DFT results

Formula, Space group, System, Functional, Calculated smallest direct gap [eV]
Ca2BiF, P4/nmm, "(100) surface, 11.6 Å film", optB88-vdW, 0.806